* BaSrPt (C2/m): r²SCAN+rVV10 volume-normalized absorption cross section of a small nanosphere in water (400–700 nm) 32 μm²/μm³, volume-normalized absorption cross section of a small nanosphere in water (700–1350 nm) 10 μm²/μm³
* Ti₂Mn₂Ir₂GaGe (P4̄m2): r2SCAN meta-GGA volume-normalized absorption cross section of a small nanosphere in water (400–700 nm) 9.4 μm²/μm³, volume-normalized absorption cross section of a small nanosphere in water (700–1350 nm) 4.8 μm²/μm³
* AgHf₄N₃ (R3̄m): r2SCAN meta-GGA volume-normalized absorption cross section of a small nanosphere in water (400–700 nm) 22 μm²/μm³, volume-normalized absorption cross section of a small nanosphere in water (700–1350 nm) 4.1 μm²/μm³
* Ca₂PtGe₃ (Fmmm): r2SCAN meta-GGA volume-normalized absorption cross section of a small nanosphere in water (400–700 nm) 12 μm²/μm³, volume-normalized absorption cross section of a small nanosphere in water (700–1350 nm) 8.5 μm²/μm³
* purple plague (AuAl₂): r2SCAN meta-GGA volume-normalized absorption cross section of a small nanosphere in water (400–700 nm) 25 μm²/μm³, volume-normalized absorption cross section of a small nanosphere in water (700–1350 nm) 1.9 μm²/μm³
* YAu₄Sn (P6/mmm): r2SCAN meta-GGA volume-normalized absorption cross section of a small nanosphere in water (400–700 nm) 22 μm²/μm³, volume-normalized absorption cross section of a small nanosphere in water (700–1350 nm) 3.1 μm²/μm³
* PtAg₄Zn₅ (P4/mmm): r2SCAN meta-GGA volume-normalized absorption cross section of a small nanosphere in water (400–700 nm) 22 μm²/μm³, volume-normalized absorption cross section of a small nanosphere in water (700–1350 nm) 1.8 μm²/μm³
* MgZr₅Al₃ (P6₃/mcm): r2SCAN meta-GGA volume-normalized absorption cross section of a small nanosphere in water (400–700 nm) 12 μm²/μm³, volume-normalized absorption cross section of a small nanosphere in water (700–1350 nm) 5.3 μm²/μm³